trigonal Ga<sub>3</sub>B<sub>3</sub>N<sub>4</sub>P<sub>2</sub> (space group #156) (at 3 GPa) was studied in rev-vdW-DF2, where its lattice constant a equals 2.795 Å, its lattice constant c equals 20.00 Å, its density equals 4.413 g/cm³, its mean distance to the nearest neighbour equals 1.874 Å, its shortest distance from N to its first shell of neighbours equals 1.614 Å and its longest distance from N to its first shell of neighbours equals 1.871 Å.
orthorhombic AlInCu (space group #38) (+1% uniaxial strain along [100]) was studied in DFT-PBE, where its lattice constant a equals 9.139 Å, its lattice constant b equals 5.117 Å, its lattice constant c equals 9.089 Å, its density equals 6.418 g/cm³, its mean distance to the nearest neighbour equals 2.666 Å and its shortest distance from Cu to its first shell of neighbours equals 2.558 Å.
Within DFT-PBEsol, monoclinic Co<sub>2</sub>Fe<sub>2</sub>BC (space group #6) is found to have a lattice constant a of 4.355 Å, a lattice constant b of 2.840 Å, a lattice constant c of 4.471 Å, a density of 7.577 g/cm³, a mean distance to the nearest neighbour of 1.888 Å and a β of the conventional cell of 90.76 °.
hexagonal Cr<sub>3</sub>WN<sub>4</sub> (space group #187) (-0.8% biaxial strain in the (11-20) plane) was studied in DFT-PBE (remark: doubtful), where its lattice constant a equals 2.758 Å, its lattice constant c equals 10.47 Å, its density equals 9.471 g/cm³, its mean distance to the nearest neighbour equals 2.047 Å, its shortest distance from W to its first shell of neighbours equals 2.107 Å and its longest distance from W to its first shell of neighbours equals 2.115 Å.
Within DFT (LDA), orthorhombic Al<sub>3</sub>P<sub>2</sub>As (space group #44) (+1.6% biaxial strain in the (001) plane) is found to have a lattice constant a of 3.958 Å, a lattice constant b of 11.87 Å, a lattice constant c of 5.414 Å, a density of 2.844 g/cm³, a mean distance to the nearest neighbour of 2.380 Å and a shortest distance from P to its first shell of neighbours of 2.369 Å.
trigonal MoZrN<sub>2</sub> (space group #164) (-1% uniaxial strain along [0001]) was studied in DFT-PBEsol, where its lattice constant a equals 2.946 Å, its lattice constant c equals 5.752 Å, its density equals 8.266 g/cm³, its mean distance to the nearest neighbour equals 2.202 Å, its shortest distance from Zr to its first shell of neighbours equals 2.280 Å and its longest distance from Zr to its first shell of neighbours equals 2.280 Å.
Within DFT-PBEsol, MgCdZn2O4 (space group Pm) is found to have a lattice constant a of 5.671 Å, a lattice constant b of 3.318 Å, a lattice constant c of 5.727 Å, a density of 5.114 g/cm³ and a mean distance to the nearest neighbour of 1.982 Å.
Within DFT-PBE, PtPdGe2 (space group Pmn21) (-1% uniaxial strain along [100]) is found to have a lattice constant a of 3.657 Å, a lattice constant b of 5.838 Å, a lattice constant c of 6.257 Å, a density of 11.11 g/cm³, a mean distance to the nearest neighbour of 2.514 Å and a shortest distance from Pd to its first shell of neighbours of 2.509 Å.
Ge4SSe3 (space group P21) was studied in rev-vdW-DF2, where its lattice constant a equals 7.672 Å, its lattice constant b equals 4.370 Å, its lattice constant c equals 11.54 Å, its density equals 5.093 g/cm³, its mean distance to the nearest neighbour equals 2.544 Å and its β of the conventional cell equals 109.4 °.
2H delafossite CoAgO<sub>2</sub> (+2.25% biaxial strain in the (0001) plane) was studied in DFT-PBEsol, where its lattice constant a equals 2.907 Å, its lattice constant c equals 12.07 Å, its density equals 7.474 g/cm³, its mean distance to the nearest neighbour equals 1.960 Å, its shortest distance from Co to its first shell of neighbours equals 1.913 Å and its longest distance from Co to its first shell of neighbours equals 1.913 Å.
rhombohedral SiGe (space group #160) (-1% biaxial strain in the (11-20) plane) was studied in DFT-PBEsol, where its lattice constant a equals 3.896 Å, its lattice constant c equals 38.00 Å, its density equals 3.987 g/cm³, its mean distance to the nearest neighbour equals 2.367 Å, its shortest distance from Ge to its first shell of neighbours equals 2.375 Å and its longest distance from Ge to its first shell of neighbours equals 2.439 Å.
Within rev-vdW-DF2, orthorhombic TaBiSn<sub>2</sub>O<sub>6</sub> (space group #25) is found to have a lattice constant a of 3.887 Å, a lattice constant b of 7.977 Å, a lattice constant c of 5.344 Å, a density of 7.249 g/cm³ and a mean distance to the nearest neighbour of 2.071 Å.